First-principles data

| Crystal | Space group | Functional | Remark | E<sub>f</sub> [eV/atom] | measured |
|---|---|---|---|---|---|
| cubic strontium titanate | - | PBE | - | -3.12 | formation enthalpy -1680.7 kJ/mol (298 K) |
| B<sub>2</sub>AsSb | R3m, No. 160 | r2SCAN | doubtful: it includes the strain energy of another functional's geometry | 0.18 | - |